Simulation summary

r2SCAN meta-GGA run on BaCd2Tl2 (I4/mmm) finished: V/N = 30.2 Å³ per atom
r2SCAN+rVV10 run on SiPN3 (P21) finished: magnetic moment per atom = 0.00 Bohr magnetons per atom